Computed values

Compound; Space group; System; Functional; Remark; Result; experimental value
HfPtSi2; Pmma, #51; -; PBEsol; -; density of states within about 0.2 eV of the Fermi energy 0.483 states/eV per atom; -
SSe5V2Zr; P3m1, #156; -; LDA; -; "density of states within about 0.2 eV of the Fermi energy 0.561 states/eV per atom; degree of spin polarisation around E_F 6.22 %; maximum spin magnetic moment on a single atom 0.704 μ_B"; -
Ga2NP; P3m1; -4.5% biaxial strain in the (0001) plane; LDA; -; density of states within about 0.2 eV of the Fermi energy 0.101 states/eV per atom; -
Mg3Al5; P2/m; -; r²SCAN; doubtful; density of states within about 0.2 eV of the Fermi energy 0.357 states/eV per atom; -
Ti3WSi4; Pmmm; -; TPSS; -; density of states within about 0.2 eV of the Fermi energy 0.532 states/eV per atom; -
InLiSe; P4/mmm, #123; -; optB86b-vdW; doubtful; "density of states within about 0.2 eV of the Fermi energy 0.360 states/eV per atom; average band velocity magnitude at E_F 6.849 10⁵ m/s"; -
AlC2SiTi4; Pm, #6; under 15 GPa; PBEsol; -; density of states within about 0.2 eV of the Fermi energy 0.397 states/eV per atom; -
IrCu2Al; R3m; at 5 GPa; r²SCAN; -; density of states within about 0.2 eV of the Fermi energy 0.418 states/eV per atom; -
1T-TiSe2; P-3m1; at 4 GPa; LDA; -; "density of states within about 0.2 eV of the Fermi energy 0.329 states/eV per atom; average band velocity magnitude at E_F 4.869 10⁵ m/s"; -
Ag2Na; Fd-3m, #227; -; PBEsol; -; density of states within about 0.2 eV of the Fermi energy 0.270 states/eV per atom; -
Co2IrNi; P4/mmm, #123; under 8 GPa; PBE; -; "density of states within about 0.2 eV of the Fermi energy 1.506 states/eV per atom; average band velocity magnitude at E_F 2.617 10⁵ m/s; degree of spin polarisation around E_F -32.47 %; maximum spin magnetic moment on a single atom 1.455 μ_B"; -
dicopper sulfide (Cu2S); I41/amd, #141; under biaxial strain of +0.75% in the (001) plane; PBEsol; -; "density of states within about 0.2 eV of the Fermi energy 0.068 states/eV per atom; E(ε) − E(0) 0.356 meV atom⁻¹; average in-plane normal stress (+ tensile, − compressive) 0.550 GPa"; -
AuCrS2; R-3m, #166; -; PBE; "not the ground state; doubtful"; "density of states within about 0.2 eV of the Fermi energy 0.159 states/eV per atom; degree of spin polarisation around E_F 94.78 %"; -
β-brass (CuZn); -; under 7.5 GPa; PBE; -; "density of states within about 0.2 eV of the Fermi energy 0.244 states/eV per atom; average band velocity magnitude at E_F 13.53 10⁵ m/s; Drude ħω_p (rms average over x, y and z) 9.753 eV; product of resistivity and electron mean free path, averaged over directions 7.046 10⁻¹⁶ Ω m²"; -
PdNi3Si4; Pm; -0.75% biaxial strain in the (001) plane; WC; -; density of states within about 0.2 eV of the Fermi energy 0.266 states/eV per atom; -
Mn3Se2; P4mm, #99; -; WC; -; "density of states within about 0.2 eV of the Fermi energy 0.917 states/eV per atom; degree of spin polarisation around E_F -19.87 %; maximum spin magnetic moment on a single atom 3.170 μ_B"; -
B6Mg2W; P6/mmm, #191; -; PBEsol; -; density of states within about 0.2 eV of the Fermi energy 0.248 states/eV per atom; -
gallium(III) antimonide (GaSb); I-4m2, #119; -; LAK; -; "density of states within about 0.2 eV of the Fermi energy 0.391 states/eV per atom; average band velocity magnitude at E_F 11.98 10⁵ m/s"; -
PtRu3; Pmm2, #25; [010] axis strained uniaxially by +0.8%; r²SCAN; -; "density of states within about 0.2 eV of the Fermi energy 1.073 states/eV per atom; average band velocity magnitude at E_F 3.917 10⁵ m/s; E(ε) − E(0) 1.190 meV atom⁻¹; uniaxial stress (tension positive) 3.619 GPa"; -
rock-salt TiN; Fm-3m; -; LDA; -; "density of states within about 0.2 eV of the Fermi energy 0.406 states/eV per atom; average band velocity magnitude at E_F 7.255 10⁵ m/s"; -
BaFe2HfSi2; P4mm, #99; under biaxial strain of -1.6% in the (100) plane; PBE; -; "density of states within about 0.2 eV of the Fermi energy 0.773 states/eV per atom; E(ε) − E(0) 4.341 meV atom⁻¹; average in-plane normal stress (+ tensile, − compressive) -2.143 GPa"; -
metallic rhodium (Rh); -; -; PBE; -; "density of states within about 0.2 eV of the Fermi energy 1.371 states/eV per atom; average band velocity magnitude at E_F 5.839 10⁵ m/s; Hill shear modulus 153.5 GPa; Hill-averaged Young's modulus 384.5 GPa; C11 412.7 GPa; C12 182.0 GPa"; shear modulus = 150 GPa (298 K), Young's modulus = 372 GPa (298 K), C11 = 413 GPa (single crystal), C12 = 194 GPa (fcc, 300 K)
CTaZr; P3m1, #156; -; optB88-vdW; -; "density of states within about 0.2 eV of the Fermi energy 0.984 states/eV per atom; average band velocity magnitude at E_F 2.846 10⁵ m/s"; -
Fe2Ni3Pt3; P4mm, #99; -; PBEsol; -; "density of states within about 0.2 eV of the Fermi energy 0.917 states/eV per atom; degree of spin polarisation around E_F -57.38 %; maximum spin magnetic moment on a single atom 3.031 μ_B"; -
Ni3Te2; P21/m, #11; under biaxial strain of -0.5% in the (001) plane; revPBE; -; "density of states within about 0.2 eV of the Fermi energy 0.983 states/eV per atom; E(ε) − E(0) 0.397 meV atom⁻¹; average in-plane normal stress (+ tensile, − compressive) -0.801 GPa"; -
Pd2NiCd; Pmm2; on the lattice of Pd2NiZn; LDA; -; "density of states within about 0.2 eV of the Fermi energy 0.891 states/eV per atom; average band velocity magnitude at E_F 2.801 10⁵ m/s; degree of spin polarisation around E_F -22.53 %; maximum spin magnetic moment on a single atom 0.197 μ_B"; -
AsGaInN; R3m, #160; -; PBEsol; -; density of states within about 0.2 eV of the Fermi energy 0.105 states/eV per atom; -
FPTa; P3m1, #156; -; PBE+D3(BJ); -; "density of states within about 0.2 eV of the Fermi energy 0.636 states/eV per atom; average band velocity magnitude at E_F 3.798 10⁵ m/s"; -
N4NbTa2Ti; R3m, #160; under 2 GPa; r²SCAN; -; density of states within about 0.2 eV of the Fermi energy 0.414 states/eV per atom; -
AgCu2Pt; R3m, #160; in the NiAgCu2 lattice; PBE; -; "density of states within about 0.2 eV of the Fermi energy 0.310 states/eV per atom; average band velocity magnitude at E_F 9.369 10⁵ m/s"; -
Cu6GaPb; Pmm2; -3% uniaxial strain along [100]; PBEsol; -; "density of states within about 0.2 eV of the Fermi energy 0.287 states/eV per atom; E(ε) − E(0) 4.088 meV atom⁻¹; uniaxial stress (tension positive) -3.350 GPa"; -
MoSe4Sn; P2/m, #10; -; rev-vdW-DF2; -; density of states within about 0.2 eV of the Fermi energy 0.572 states/eV per atom; -